Simulation summary

one Al atom on defect-free freestanding single-layer 1T-HfS2 (as adsorbed) was studied in r2SCAN+rVV10 (remark: the spin state depends on the k-mesh), where its Hirshfeld magnetic moment of Al equals 0.00 Bohr magnetons and its M_tot equals 1 Bohr magnetons.
the reaction of the silicon oxynitride model cluster Si(NH2)3-OSiH3 with HF in water to break the Si–O bond (associative pathway, 3 additional explicit waters, etchant concentration 1 mol/L) was studied in ωB97M-V/C-PCM//B3LYP-D4 (remark: this method missed its lab check; the change with temperature is unreliable; probably overstates the barrier, as another protonated group would leave first), where its log10(k_Eyring/s⁻¹) per bond at 80 °C with 1 mol/L etchant equals 1.5.
The etch step (*N)SiF3 + H2O(g) → *NH + SiF3(OH)(g) (H2O breaking the last Si-N back bond; once the site has reacted with 2 HF) on amorphous Si3N4 with 4.3 F and 4.3 NH per nm² (at the Si that starts bonded to F at 1.57, F at 1.57, F at 1.58 and N at 1.68 Å, whose 1.68 Å bond breaks, 1.16 nm² cell) was studied in rev-vdW-DF2//r2SCAN+rVV10 (remark: r2SCAN+rVV10 missed its lab check on barriers; a higher saddle may lie on the way; its edge-sharing tetrahedra may be unusually reactive; one patch of a glass that a learned potential made; one site of one small amorphous model; the reference surface relaxed to a lower form; the surface is metastable, as it has a lower form), where its E_act (adsorbed reactants → TS) equals 1.27 eV, its transition state energy ETS referenced to the free reactants equals 0.63 eV and its reverse activation barrier with respect to the adsorbed final state equals 1.07 eV.
the Ge(NH2)2⁺ + F + 2e⁻ channel in electron ionization of gaseous GeF(NH2)2 was studied in r2SCAN-D4//ωB97X-D3(BJ) (remark: not checked against measurements), where its thermodynamic threshold energy at 0 K equals 11.94 eV.
Within transition-state theory with Eckart tunneling on ωB97M-V//ωB97X-D3(BJ), the gas-phase protolysis SiH2Cl2 + H2O2 → SiH2ClOOH + HCl (remark: this method missed its lab check on rates; part of the path wasn't followed, so the barrier may be higher) is found to have a log10(k∞/cm³ molecule⁻¹ s⁻¹) at 100 °C of -23.8, a log10(k∞/cm³ molecule⁻¹ s⁻¹) at 200 °C of -21.7, a log10(k∞/cm³ molecule⁻¹ s⁻¹) at 300 °C of -20.3 and a log10(k∞/cm³ molecule⁻¹ s⁻¹) at 400 °C of -19.3.
Pt on Si's site next to interstitial C in diamond cubic Si in Fd-3m (charge -1, spin 1/2, about Cs symmetry, nucleus: Si with 1 C at 1.81 Å and 3 Si at 2.34 to 2.42 Å, 1.81 Å from the atom with the most spin) was studied in r2SCAN on HSE06 geometries (remark: the isotropic part lacks core polarization), where its isotropic hyperfine interaction with the ²⁹Si nucleus equals 33.2 MHz and its b(²⁹Si) (A∥ = a + 2b) equals -0.92 MHz.
Within ωB97M-V//ωB97X-D3(BJ), the gas-phase dissociative ionization e⁻ + MgCl(OSiMe3) → Mg(OSiMe3)⁺ (rearranged) + Cl + 2 e⁻ (remark: not checked against measurements) is found to have a thermodynamic threshold energy at 0 K of 11.80 eV.
Within PBEsol (partly with r2SCAN force constants) + T-matrix and Boltzmann transport, a platinum-for-silicon substitution (Pt_Si) in 3C-SiC (net charge +2 per defect, number density 1 x 10^20/cm^3, scattering by free charge carriers excluded) (remark: the same calculation in r2SCAN missed its lab check on dopants that give free carriers; the defect's scattering is probably a little low; from a small supercell, whose images affect the defect strongly) is found to have an average rate of phonon scattering by defects at 2 THz from bond-stiffness changes alone of 0.082 ns⁻¹, an average rate of phonon scattering by defects at 3 THz from bond-stiffness changes alone of 0.46 ns⁻¹, an average rate of phonon scattering by defects at 4 THz from bond-stiffness changes alone of 1.6 ns⁻¹, an average rate of phonon scattering by defects at 6 THz from bond-stiffness changes alone of 15 ns⁻¹, an average rate of phonon scattering by defects at 8 THz from bond-stiffness changes alone of 120 ns⁻¹ and an average rate of phonon scattering by defects at 12 THz from bond-stiffness changes alone of 61 ns⁻¹.
An In atom (bonded to 6 O at 2.06 to 2.54 Å) in amorphous InGaZnO4 (defect-free, quenched sample 2) was studied in HSE06 on r2SCAN geometries (remark: such values missed their lab check, which had only other elements; a learned potential made the glass), where its C_Q (e²qQ/h) of ¹¹⁵In equals -311 MHz.
Al on Hf's site next to N on O's site in monoclinic HfO2 in P21/c (charge +3, at a 3-fold site of O, C1 symmetry, local vibrational mode: the highest of 2, mainly a stretch of O-N) was studied in DFT-r2SCAN (remark: its lab check passed, but had no case like this), where its isotopic shift in harmonic frequency on replacing the defect's ¹⁴N with ¹⁵N equals -23.6 cm⁻¹ and its harmonic wavenumber shift Δν for ¹⁸O-for-¹⁶O substitution at one oxygen atom 1.30 Å from the defect's nitrogen equals -25.7 cm⁻¹.
CuAl2 in I4/mcm (0.2 atomic percent excess aluminum) was studied in RPBE + transition-state theory with r2SCAN vibrations (remark: the same calculation in r2SCAN missed its lab check on diffusion in compounds; a lower path may exist), where its Ea of the formula-unit net-transport diffusivity (not tracer) at 300 °C, ⊥ c equals 1.78 eV, its log10 D of whole formula units (D in cm²/s, net transport, not tracer) at 100 °C, perpendicular to the c axis equals -24.5, its log10 D of whole formula units (D in cm²/s, net transport, not tracer) at 300 °C, perpendicular to the c axis equals -16.1 and its log10 D of whole formula units (D in cm²/s, net transport, not tracer) at 400 °C, perpendicular to the c axis equals -13.8.
The reaction H* + H* → H2(g) (recombinative desorption) at two top atoms that surface each other across a trough (Al-H and N-H) on otherwise adsorbate-free AlN(10-10) surface (surface cell area 1.23 nm²) was studied in r2SCAN+rVV10, where its TS distance between the two H atoms that become bonded equals 0.84 Å, its TS bond length of the Al–H bond that is cleaved equals 1.90 Å, its TS bond length of the N–H bond that is cleaved equals 1.73 Å and its lower bound on the imaginary frequency of the transition state equals 301 cm⁻¹.